Calculated properties

1. Li$_2$O (Pnma, no. 62): r2SCAN a 5.055 Å, unit-cell parameter b 3.090 Å, cell parameter along the c axis 5.813 Å, volumetric mass density 2.186 g/cm³, mean NN distance 1.939 Å; vs observed: Li2O (Fm-3m): density = 2.01 g/cm³ (288 to 293 K)
2. V6RhNi (Pm-3): PBEsol Voigt-Reuss-Hill Poisson ratio ν$_{VRH}$ 0.297, polycrystalline P-wave velocity 6.951 km/s, shear sound speed (polycrystalline) 3.736 km/s, elastic Debye temperature θ$_D$ 532.3 K